DFT results

When a native O interstitial (O$_{i}$) in sillimanite (Al$_2$SiO$_5$) in #62 is calculated with r2SCAN with HSE06 band edges, the zero-phonon line (ZPL) for electron capture at q = -1 is 3.56 eV, the structural relaxation energy after a defect of charge -1 captures an electron is 2.56 eV, the average vibrational quantum for electron capture by a centre of charge -1 is 79 meV, the lower bound on the electron–phonon coupling strength (Huang–Rhys S) for electron capture at defect charge -1 is 32.3 and the classical nonradiative multiphonon (NMP) barrier for electron capture in charge state -1 is 0.10 eV.
When substitutional Ga on the Si site (Ga$_{Si}$) in α-silicon nitride (site 6c at 0.09 0.83 0.29) is calculated with DD-RSH-CAM (remark: further charges may be stable), the E(1+/0) - E$_{VBM}$ is 0.59 eV, the E$_{CBM}$ - E(1+/0) is 6.71 eV, the E(0/1−) - E$_{VBM}$ is 1.51 eV and the E$_{CBM}$ - E(0/1−) is 5.78 eV.
We ran r²SCAN on beta-lanthanum scandium borate in #155 and found that its computed minimum direct energy gap is 4.89 eV.
We ran r2SCAN+rVV10 with HSE06 band edges on a Na antisite on the K site (Na$_{K}$) in K$_6$Na$_3$GaSb$_4$ in #194 and found that its E(1+/0) - E$_{VBM}$ is 0.14 eV and its E$_{CBM}$ - E(1+/0) is 1.24 eV.
We ran r²SCAN on the Sn–H complex (Sn$_{In}$–H$_{i}$) in IGZO (InGaZnO$_4$) in #10 (an ordered alloy) (remark: at or just beyond a band edge in HSE06) and found that its E(2+/0) - E$_{VBM}$ is 2.30 eV.
When a CuAlGeS$_4$(110) slab in #82 (terminated by a half layer of GeS$_2$, with CuAlS$_2$ beneath, from the bulk band edges) is calculated with HSE06, the E$_{vac}$ − E$_{CBM}$ is 3.71 eV.
We ran r2SCAN+rVV10 with HSE06 band edges on substitutional F on the S site (F$_{S}$) in WMoS$_4$ in #164 (site 2d at 1/3 2/3 0.31, in the growth that favours it most) and found that its formation energy with the Fermi level at midgap is 1.41 eV.
We ran HSE06 on the random-alloy phase of Y$_{0.25}$Gd$_{0.75}$VO$_3$ in #62 and found that its computed band gap is 2.36 eV.
We ran r²SCAN on an ErMg$_2$(10$\bar{1}$1) slab in #194 (terminated by 2 Mg, with Mg beneath) and found that its workfunction is 3.64 eV.
When Ni on Bi's site in BaBi2O4 in C2/m (site 4i at 0.43 0 0.74, in the growth that favours it most) is calculated with r2SCAN+rVV10 with HSE06 band edges, the formation energy with the Fermi level at midgap is 1.53 eV.
When the (100) surface of Na3GaB4O9 in P21/m (ending in Na over 2 O) is calculated with r²SCAN, the energy of occupied surface states above the valence band maximum is 0.18 eV, the unoccupied surface-state position below the conduction band edge is 0.22 eV and the azimuthally averaged tensile surface stress is 0.2 N/m.
We ran r2SCAN with HSE06 band edges on As vacancy in B2AsP in P-4m2 (in the growth that favours it most) (remark: further charges may be stable) and found that its formation energy with the Fermi level at midgap is 5.36 eV.
When a Zn antisite on the Mg site (Zn$_{Mg}$) in MgZnSe$_2$ in #26 (in the growth that favours it most) is calculated with r2SCAN+rVV10 with HSE06 band edges, the formation energy with the Fermi level at midgap is 0.00 eV.
We ran r2SCAN with HSE06 band edges on an Al antisite on the S site (Al$_{S}$) in CaAl$_4$S$_7$ in #31 (site 4b at 0.24 0.82 0.35, in the growth that favours it most) (remark: further charges may be stable) and found that its formation energy in the +3 charge state with the Fermi level at the valence band maximum is -3.67 eV, its formation energy in the +2 charge state with the Fermi level at the valence band maximum is -1.12 eV, its formation energy in the +1 charge state with the Fermi level at the valence band maximum is 0.17 eV, its formation energy in the 0 charge state with the Fermi level at the valence band maximum is 2.99 eV, its formation energy in the -1 charge state with the Fermi level at the valence band maximum is 5.80 eV and its formation energy in the -2 charge state with the Fermi level at the valence band maximum is 9.79 eV.
When a pair of Bi_Ga and Ga_Bi antisite defects in mullite-type Bi$_2$Ga$_4$O$_9$ (charge: 0) is calculated with r²SCAN, the formation energy of a close antisite pair is 2.19 eV.
We ran r2SCAN with HSE06 band edges on Cr on Ag's site in Ag10Si3S11 in P-1 (site 2i at 0.01 0.27 0.31) and found that its number of unpaired electrons in the +2 charge state is 3, its number of unpaired electrons in the +1 charge state is 4 and its number of unpaired electrons in the 0 charge state is 5.
When substitutional Li on the Sr site (Li$_{Sr}$) in Sr$_3$In$_2$P$_4$ in #58 (site 4g at 0.29 0.2 0, in the growth that favours it most) is calculated with r2SCAN+rVV10 with HSE06 band edges, the formation energy in the +1 charge state with the Fermi level at the valence band maximum is 2.12 eV, the formation energy in the 0 charge state with the Fermi level at the valence band maximum is 1.73 eV and the formation energy in the -1 charge state with the Fermi level at the valence band maximum is 1.75 eV.
We ran r2SCAN+rVV10 with HSE06 band edges on I on Se's site in Rb3GePSe7 in P-1 (site 2i at 0.47 0.48 0.7) and found that its 300 K emission peak width (FWHM) for capture of a VBM hole by the -1 charge state is 0.37 eV.
When the Cl–F complex (Cl$_{O}$–F$_{O}$) in corundum (alumina) is calculated with HSE06 (remark: a lower state of Cl_O–F_O(+3) may be missing), the association energy (energy cost of separating the pair) for Cl$_{O}^{1+}$ + F$_{O}^{1+}$ + h⁺ → (Cl$_{O}$-F$_{O}$)$^{3+}$ is 0.25 eV.
We ran r²SCAN on the (101) surface of SrCuTeF in P4/nmm (ending in Sr over CuF, from the bulk band edges) and found that its E$_{vac}$ − E$_{VBM}$ is 2.66 eV.
When Sm on Ag's site in AgIn2PSe2 in I-4m2 (in the growth that favours it most) is calculated with r2SCAN+rVV10 with HSE06 band edges (remark: further charges may be stable), the formation energy in the +2 charge state with the Fermi level at the valence band maximum is 0.44 eV, the formation energy in the +1 charge state with the Fermi level at the valence band maximum is 1.26 eV and the formation energy in the 0 charge state with the Fermi level at the valence band maximum is 2.11 eV.
We ran r²SCAN on the random-alloy phase of ZrFeP$_{0.5}$Si$_{0.5}$ in #62 and found that its heat of mixing is -5.3 meV atom⁻¹, its regular-solution interaction parameter is -0.063 eV per shared site, its net spin magnetization is 0.00 Bohr magnetons per atom, its crystal density is 6.53 g/cm³ and its (V − V$_{Vegard}$)/V$_{Vegard}$ is -0.1 %.
When Tb on Ag's site in AgAl3As2Te2 in P-4m2 is calculated with r2SCAN+rVV10 with HSE06 band edges (remark: further charges may be stable; 4f levels left out), the E(2+/1+) - E$_{VBM}$ is 0.93 eV and the E$_{CBM}$ - E(2+/1+) is 0.60 eV.
When a Sr$_6$Te$_3$SeS$_2$(010) slab in #12 (Sr$_2$TeS-terminated, with Sr$_2$TeSe beneath, from the bulk band edges) is calculated with r2SCAN+rVV10, the E$_{vac}$ − E$_{CBM}$ is 2.42 eV.